{"compound": "AgV4Se8", "space_group": "F-43m", "method": "r²SCAN", "saturation magnetisation μ_0M_s [T]": 0.26, "Fermi-level spin polarization [%]": 31}
{"compound": "Ti4Ni3Zn2", "space_group": "C2/m", "method": "r²SCAN", "saturation magnetisation μ_0M_s [T]": 0.27, "Fermi-level spin polarization [%]": 2}
{"compound": "intermetallic Ni7Al", "space_group": "Fm-3m, No. 225", "method": "r²SCAN", "saturation magnetisation μ_0M_s [T]": 0.54, "Fermi-level spin polarization [%]": -64}
{"compound": "KHgMn2Cl8", "space_group": "P-1", "method": "r2SCAN+U+rVV10", "saturation magnetisation μ_0M_s [T]": 0.34, "Fermi-level spin polarization [%]": 100}
{"compound": "VRaOF4", "space_group": "Fdd2, No. 43", "method": "r2SCAN+U", "saturation magnetisation μ_0M_s [T]": 0.11}
{"compound": "NH4Gd(C2O4)2·H2O", "space_group": "P2/c, No. 13", "method": "r2SCAN+rVV10", "saturation magnetisation μ_0M_s [T]": 0.37}
{"compound": "intermetallic MgTiFe4", "space_group": "F-43m, No. 216", "method": "r²SCAN", "saturation magnetisation μ_0M_s [T]": 1.07, "Fermi-level spin polarization [%]": -76}
{"compound": "uranium titanium germanide (U3TiGe5)", "space_group": "P63/mcm, No. 193", "method": "r²SCAN", "saturation magnetisation μ_0M_s [T]": 0.14, "Fermi-level spin polarization [%]": 30}
{"compound": "C4H5GdN2O7S", "space_group": "P21/c, No. 14", "method": "r2SCAN+rVV10", "saturation magnetisation μ_0M_s [T]": 0.39}
{"compound": "intermetallic Fe2Pd3", "space_group": "Cmcm, No. 63", "method": "r²SCAN", "saturation magnetisation μ_0M_s [T]": 1.24, "Fermi-level spin polarization [%]": -49}
{"compound": "manganese cobalt arsenide (Mn5Co6As)", "space_group": "Immm, No. 71", "method": "r²SCAN", "saturation magnetisation μ_0M_s [T]": 1.85, "Fermi-level spin polarization [%]": 100}
{"compound": "Ag2CuSiS4", "space_group": "I-4", "method": "r²SCAN", "saturation magnetisation μ_0M_s [T]": 0.067, "Fermi-level spin polarization [%]": -42}
{"compound": "intermetallic CrPd12Pt3", "space_group": "P4/mmm, No. 123", "method": "r²SCAN", "saturation magnetisation μ_0M_s [T]": 0.037, "Fermi-level spin polarization [%]": -41}
{"compound": "Ti8FeRh3", "space_group": "P4/mmm", "method": "r²SCAN", "saturation magnetisation μ_0M_s [T]": 0.010, "Fermi-level spin polarization [%]": -6}
{"compound": "NaReBr6", "space_group": "C2/m", "method": "r2SCAN+rVV10", "saturation magnetisation μ_0M_s [T]": 0.10, "Fermi-level spin polarization [%]": 100}
{"compound": "intermetallic V3WRu2", "space_group": "P4/mmm, No. 123", "method": "r²SCAN", "saturation magnetisation μ_0M_s [T]": 0.094, "Fermi-level spin polarization [%]": 54}
{"compound": "intermetallic Sc5Ga3Al", "space_group": "P63/mcm, No. 193", "method": "r²SCAN", "saturation magnetisation μ_0M_s [T]": 0.045, "Fermi-level spin polarization [%]": 15}
{"compound": "intermetallic Pd5Pt", "space_group": "P-6m2, No. 187", "method": "r²SCAN", "saturation magnetisation μ_0M_s [T]": 0.31, "Fermi-level spin polarization [%]": -65}
{"compound": "intermetallic Zr3Ti2Ga3", "space_group": "P63/mcm, No. 193", "method": "r²SCAN", "saturation magnetisation μ_0M_s [T]": 0.14, "Fermi-level spin polarization [%]": -46}
{"compound": "intermetallic Y5ScMg6", "space_group": "Cmmm, No. 65", "method": "r²SCAN", "saturation magnetisation μ_0M_s [T]": 0.011, "Fermi-level spin polarization [%]": -3}
{"compound": "copper iridium chloride (Cu5IrCl12)", "space_group": "C2/m, No. 12", "method": "r2SCAN+U+rVV10", "saturation magnetisation μ_0M_s [T]": 0.13, "Fermi-level spin polarization [%]": -100}
{"compound": "intermetallic Fe2Pt5", "space_group": "C2/c, No. 15", "method": "r²SCAN", "saturation magnetisation μ_0M_s [T]": 0.96, "Fermi-level spin polarization [%]": -57}
{"compound": "Co5Sc2GeB2", "space_group": "P4/mbm, No. 127", "method": "r²SCAN", "saturation magnetisation μ_0M_s [T]": 0.11, "Fermi-level spin polarization [%]": 51}
{"compound": "lead manganese neptunium oxide (Pb2MnNpO6)", "space_group": "P21/c, No. 14", "method": "r2SCAN+U", "saturation magnetisation μ_0M_s [T]": 0.49}